compound, symmetry, system, functional, ionization potential [eV]
chalcopyrite CuBSe2, I-42d, (110) surface, r²SCAN, 5.28